Compound	Case	Functional	Remark	Result
Ru_5 on O-terminated TiN(111), O filling every site of the next N layer	most stable flat-lying geometry	r2SCAN+rVV10	an idealized termination	d_min(Ru-Ru) in the cluster 2.26 Å; nearest-neighbour distance to surface O 1.94 Å; overall charge state of the cluster from Bader charge analysis 1.69 e; net Hirshfeld spin moment of the cluster 0.4 μ_B; cluster–substrate binding energy excluding the relaxation of the detached cluster (positive = bound) 4.83 eV
3-atom Ru cluster on bare distorted cubic TaN(100)	most stable flat-lying geometry	DFT (PBEsol)	a soft, vacancy-free slab, unlike the real crystal	d_min(Ru-Ru) in the cluster 2.59 Å; nearest-neighbour distance to surface N 1.91 Å; overall charge state of the cluster from Bader charge analysis -0.94 e; net Hirshfeld spin moment of the cluster 0.0 μ_B; cluster–substrate binding energy excluding the relaxation of the detached cluster (positive = bound) 12.49 eV
supported Ru_3 cluster on bare ZrN(100)	most stable flat-lying geometry	r2SCAN+rVV10	-	d_min(Ru-Ru) in the cluster 2.73 Å; nearest-neighbour distance to surface N 1.94 Å; overall charge state of the cluster from Bader charge analysis -1.72 e; net Hirshfeld spin moment of the cluster 0.0 μ_B; cluster–substrate binding energy excluding the relaxation of the detached cluster (positive = bound) 11.71 eV